- orthorhombic CuS₅Sr₂Te (Cmc2₁): DFT-r2SCAN Vzz at the Cu nucleus 3.50 ×10²¹ V/m², EFG asymmetry parameter η at the Cu site 0.40, modulus of the copper nuclear quadrupole coupling e²Qq/h 18.6 MHz, max. NQR freq. (Cu) 9.55 MHz, Vzz at the Te nucleus -12.6 ×10²¹ V/m², EFG asymmetry parameter η at the Te site 0.63
- tetragonal Mg₆O₈VZn (P4/mmm): r2SCAN+U Vzz at the Zn nucleus -0.64 ×10²¹ V/m², EFG asymmetry parameter η at the Zn site 0.00, modulus of the zinc nuclear quadrupole coupling e²Qq/h 1.88 MHz, max. NQR freq. (Zn) 0.564 MHz, Vzz at the V nucleus 0.76 ×10²¹ V/m², EFG asymmetry parameter η at the V site 0.00
- monoclinic Al₉Rh₃Sc₂ (C2/c): DFT-r2SCAN Vzz at the Sc nucleus -0.49 ×10²¹ V/m², EFG asymmetry parameter η at the Sc site 0.88, modulus of the scandium nuclear quadrupole coupling e²Qq/h 2.63 MHz, max. NQR freq. (Sc) 0.517 MHz
- hexagonal Ge₄MgRh₆ (P6̄m2): DFT-r2SCAN Vzz at the Mg nucleus -0.47 ×10²¹ V/m², EFG asymmetry parameter η at the Mg site 0.00, modulus of the magnesium nuclear quadrupole coupling e²Qq/h 2.27 MHz, max. NQR freq. (Mg) 0.681 MHz
- trigonal HfSZr (P3m1): DFT-r2SCAN Vzz at the Hf nucleus -2.63 ×10²¹ V/m², EFG asymmetry parameter η at the Hf site 0.00, modulus of the hafnium nuclear quadrupole coupling e²Qq/h 214 MHz, max. NQR freq. (Hf) 46.0 MHz, Vzz at the Zr nucleus -1.07 ×10²¹ V/m², EFG asymmetry parameter η at the Zr site 0.00
- tetragonal Ag₂LaRh (I4/mmm): DFT-r2SCAN Vzz at the Ag nucleus 4.72 ×10²¹ V/m², EFG asymmetry parameter η at the Ag site 0.00
- hexagonal IrScZn (P6̄2m): DFT-r2SCAN Vzz at the Sc nucleus -2.23 ×10²¹ V/m², EFG asymmetry parameter η at the Sc site 0.96, modulus of the scandium nuclear quadrupole coupling e²Qq/h 11.9 MHz, max. NQR freq. (Sc) 2.29 MHz, Vzz at the Zn nucleus 5.56 ×10²¹ V/m², EFG asymmetry parameter η at the Zn site 0.76
- monoclinic Sb₂SiZr (Pm): DFT-r2SCAN Vzz at the Zr nucleus 2.65 ×10²¹ V/m², EFG asymmetry parameter η at the Zr site 0.18, modulus of the zirconium nuclear quadrupole coupling e²Qq/h 11.3 MHz, max. NQR freq. (Zr) 3.36 MHz, Vzz at the Si nucleus 3.03 ×10²¹ V/m², EFG asymmetry parameter η at the Si site 0.96
- TiPt6Cu3 (P21/m): DFT-r2SCAN Vzz at the Ti nucleus 1.07 ×10²¹ V/m², EFG asymmetry parameter η at the Ti site 0.98, modulus of the titanium nuclear quadrupole coupling e²Qq/h 6.42 MHz, max. NQR freq. (Ti) 1.23 MHz
- LaYMg2Ag4 (R-3m): DFT-r2SCAN Vzz at the Mg nucleus 1.15 ×10²¹ V/m², EFG asymmetry parameter η at the Mg site 0.00, modulus of the magnesium nuclear quadrupole coupling e²Qq/h 5.55 MHz, max. NQR freq. (Mg) 1.67 MHz
- tetragonal MoRu₂V₅ (I4/mmm): DFT-r2SCAN Vzz at the Mo nucleus -5.28 ×10²¹ V/m², EFG asymmetry parameter η at the Mo site 0.00, modulus of the molybdenum nuclear quadrupole coupling e²Qq/h 2.81 MHz, max. NQR freq. (Mo) 0.843 MHz, Vzz at the Ru nucleus 6.08 ×10²¹ V/m², EFG asymmetry parameter η at the Ru site 0.02
- tetragonal Co₂FeIr₉ (P4/mmm): DFT-r2SCAN Vzz at the Fe nucleus -0.71 ×10²¹ V/m², EFG asymmetry parameter η at the Fe site 0.00, Vzz at the Co nucleus -1.83 ×10²¹ V/m², EFG asymmetry parameter η at the Co site 0.00, modulus of the cobalt nuclear quadrupole coupling e²Qq/h 18.5 MHz, max. NQR freq. (Co) 3.97 MHz